Computed values

| crystal | system | functional | remark | core-level C 1s binding energy (from the vacuum level of the adsorbate-free surface, calibrated to one measured line) [eV] |
|---|---|---|---|---|
| bare, unpassivated (-111) surface of the monoclinic polymorph of HfO2 | C atom (in C2F3O2; bonded to 2 O and C) of reacted CF3COOH (split into C2F3O2 (on Hf) and H (on O)), coverage 0.76 per nm² | r2SCAN ΔSCF on r2SCAN+rVV10 geometries | its lab check passed, but had no case like this; other products may be lower; less sure, as electrons probably drifted into a level that the hole pulls down | 294.27 |
| α-cristobalite SiO2(101) with 4.9 Q³ silanols/nm² | C atom (in CHMnO2; bonded to H and 2 O) of the adsorbed product of the step O-Mn(EtCp)* + HCOOH → O-Mn(O2CH)* + EtCpH (earlier: Mn(EtCp)2 binds at O-H and loses EtCp as EtCpH), coverage 0.61 per nm² | r2SCAN ΔSCF on r2SCAN+rVV10 geometries | its lab check passed, but had no case like this; the product may have lower forms; less sure, as electrons probably drifted into a level that the hole pulls down | 294.33 |
| hydroxyl-covered (0001) face of alpha-Al2O3 bearing 15.3 bridged OH groups per square nanometre | C atom (in a molecule with no bond to the surface; bonded to N and 3 C; one of 2 alike) of intact adsorbed W(NtBu)2(NMe2)2, coverage 0.73 per nm² | r2SCAN ΔSCF on r2SCAN+rVV10 geometries | its lab check passed, but had no case like this | 290.35 |
| hydroxylated anatase TiO2(001) surface (4.7 terminal OH/nm²) | C atom (bonded to 3 H and S) of intact adsorbed MeSH, coverage 0.78 per nm² | HSE06 ΔSCF on r2SCAN+rVV10 geometries | its lab check passed, but had no case like this; the real surface's full reconstruction is left out | 290.87 |
| hydroxyl-covered monoclinic ZrO2(001) with a bridging OH density of 7.5 × 10¹⁴ cm⁻² | C atom (in C3H9Si; bonded to 3 H and Si; one of 3 alike) of reacted SiMe3Cl (split into C3H9Si (on O) and Cl (on Zr)), coverage 0.93 per nm² | HSE06 ΔSCF on r2SCAN+rVV10 geometries | its lab check passed, but had no case like this; other products may be lower | 288.82 |
| β-Si3N4 (0001) with surface densities of 6.0 nm⁻² for NH2 and 6.0 nm⁻² for NH | C atom (in a molecule with no bond to the surface; bonded to N and 3 C; one of 2 alike) of intact adsorbed Mo(NtBu)2(NMe2)2, coverage 0.67 per nm² | PBEsol ΔSCF on r2SCAN+rVV10 geometries | its lab check passed, but had no case like this | 290.71 |
| fluorinated ZnO(10-10) surface of wurtzite, 11.9 F per nm² | C atom (bonded to 3 H and O) of intact adsorbed MeOH, coverage 0.75 per nm² | r2SCAN ΔSCF on r2SCAN+rVV10 geometries | its lab check passed, but had no case like this; the surface is metastable, as it has a lower form | 292.52 |